With PET-MAD-S 1.6 (machine-learned potential), we obtain for the neutral V_Zr defect (site 2 of 2) in TaZr3C4 (No. 166) (32-atom host supercell, chemical potentials taken from the elemental phases) a defect formation energy of 8.97 eV.

With PET-OMAD-S (machine-learned potential), we obtain for the neutral H_i defect in rock-salt PbSe (32-atom host supercell, chemical potentials taken from the elemental phases) a defect formation energy of 1.02 eV.

Calculations on the neutral Re_W defect in ReWO6 (No. 123) (32-atom host supercell, chemical potentials taken from the elemental phases) with PBE (remark: doubtful) yield a defect formation energy of 2.19 eV.

Calculations on the neutral V_Sn defect in half-Heusler SnPtTi (24-atom host supercell, chemical potentials taken from the elemental phases) with PBE yield a defect formation energy of 4.01 eV.

With PBEsol, we obtain for a neutral Si vacancy (site 2 of 3) in SiSn (P3m1) (24-atom cell, Si-rich) a defect formation energy of 1.33 eV.

Calculations on the neutral O_i defect in Si11C (No. 8) (supercell of 36 atoms, under silicon-rich conditions) with SevenNet-0 (machine-learned potential) yield a defect formation energy of -2.96 eV.

With PBE, we obtain for the neutral V_S defect in SnS2 (No. 227) (supercell of 24 atoms, under sulfur-rich conditions) a defect formation energy of 1.32 eV.

With PBEsol, we obtain for the neutral V_Cr defect (site 2 of 2) in Cr3Na3GeO8 (No. 10) (30-atom host supercell, chemical potentials taken from the elemental phases) a defect formation energy of 3.84 eV.

With PET-OMat-S (machine-learned potential), we obtain for the neutral C_Si defect (site 2 of 2) in 4H-SiC (supercell of 32 atoms, under carbon-rich conditions) a defect formation energy of 3.17 eV.

With optB88-vdW, we obtain for a neutral Si vacancy (site 5 of 5) in Sn3Si5 (R3m) (32-atom cell, Si-rich) (remark: doubtful: it includes the strain energy of another functional's geometry) a defect formation energy of 1.11 eV.

With PBE, we obtain for the neutral B_i defect in Na3BN2 (No. 14) (24-atom host supercell, chemical potentials taken from the elemental phases) a defect formation energy of 2.63 eV.

Calculations on the neutral V_Pt defect (next to 10 Pt and 2 Ti) in Pt8Ti (No. 139) (supercell of 27 atoms, under platinum-rich conditions) with PBE yield a defect formation energy of 1.01 eV.

Calculations on a neutral S vacancy (site 1 of 4) in NbMo3S8 (P-6m2) (36-atom cell, from the pure elements) with optB88-vdW (remark: doubtful: it includes the strain energy of another functional's geometry) yield a defect formation energy of 3.12 eV.

Calculations on the neutral V_C defect in Si4Ge3C (No. 215) (32-atom host supercell, chemical potentials taken from the elemental phases) with PW91 (remark: doubtful: it includes the strain energy of another functional's geometry) yield a defect formation energy of -0.01 eV.

Calculations on a neutral Bi vacancy in Bi2O2Se (I4/mmm) (25-atom cell, from the pure elements) with r2SCAN yield a defect formation energy of 4.46 eV.

With MACE-MPA-0 (machine-learned potential), we obtain for the neutral V_Y defect in ScY (No. 187) (Y-rich chemical potentials, 36 atoms per supercell, biaxial ε_∥ = -2.4% in (0001)) a defect formation energy of 1.42 eV.

Calculations on the neutral Al_In defect (7-fold site) in AlGaIn2O6 (No. 8) (30-atom host supercell, chemical potentials taken from the elemental phases) with LDA (remark: doubtful: it includes the strain energy of another functional's geometry) yield a defect formation energy of -3.41 eV.

With LDA, we obtain for the neutral Sb_Bi defect (next to 4 Se and 2 Te) in BiSbSeTe2 (No. 1) (30-atom host supercell, chemical potentials taken from the elemental phases) (remark: doubtful: it includes the strain energy of another functional's geometry) a defect formation energy of 0.33 eV.

Calculations on the neutral V_Mg defect (site 2 of 2) in Zn2MgO3 (No. 156) (36-atom host supercell, chemical potentials taken from the elemental phases) with revPBE (remark: doubtful: it includes the strain energy of another functional's geometry) yield a defect formation energy of 8.36 eV.

With SevenNet-0 (machine-learned potential), we obtain for a neutral O interstitial in GaP (R-3m) (28-atom cell, Ga-rich) a defect formation energy of -2.05 eV.

Calculations on the neutral V_Sb defect in AlIn2As2Sb (No. 44) (30-atom host supercell, chemical potentials taken from the elemental phases) with PET-OMat-S (machine-learned potential) yield a defect formation energy of 1.96 eV.

Calculations on a neutral Hf vacancy in Hf2Zr3N5 (C2/m) (30-atom cell, from the pure elements) with r2SCAN+SOC (remark: doubtful: it includes the strain energy of another functional's geometry) yield a defect formation energy of 2.03 eV.

With PBE, we obtain for the neutral V_In defect in Ga2InN3 (No. 186) (36-atom host supercell, chemical potentials taken from the elemental phases) (remark: doubtful: it includes the strain energy of another functional's geometry) a defect formation energy of 5.41 eV.

With PBEsol, we obtain for the neutral V_P defect in ordered AlP0.25As0.75 (No. 25) (32-atom host supercell, chemical potentials taken from the elemental phases) a defect formation energy of 4.15 eV.

Calculations on the neutral V_Sb defect in trigonal Mg3Sb2 (supercell of 45 atoms, under antimony-rich conditions) with r2SCAN (remark: doubtful) yield a defect formation energy of 2.87 eV.

With r2SCAN, we obtain for a neutral Si vacancy (site 1 of 2) in Sn2Si3Ge5 (Cm) (30-atom cell, from the pure elements) (remark: doubtful) a defect formation energy of 2.50 eV.

With PBE, we obtain for a neutral Bi-on-Te antisite (site 2 of 3) in a sheet of BiSb3S3Te3 (20-atom cell, from the pure elements) (remark: doubtful) a defect formation energy of 0.90 eV.

Calculations on the neutral V_Li defect (4-fold site) in AlAuLi2As2 (No. 160) (24-atom host supercell, chemical potentials taken from the elemental phases) with PBEsol yield a defect formation energy of 0.87 eV.

Calculations on the neutral V_O defect (site 1 of 2) in MnTiSr2O6 (No. 87) (40-atom host supercell, chemical potentials taken from the elemental phases) with LDA yield a defect formation energy of 4.05 eV.

With optB86b-vdW, we obtain for the neutral Se_i defect in SnGe5Se6 (No. 6) (24-atom host supercell, chemical potentials taken from the elemental phases) (remark: doubtful: it includes the strain energy of another functional's geometry) a defect formation energy of 2.35 eV.

Calculations on a neutral N interstitial in wurtzite GaN (P63mc) (36-atom cell, N-rich) with PBEsol yield a defect formation energy of 4.56 eV.

With PET-OMAD-S (machine-learned potential), we obtain for the neutral V_As defect (site 5 of 5) in Ga4Ba7As9 (No. 59) (40-atom host supercell, chemical potentials taken from the elemental phases) a defect formation energy of 1.58 eV.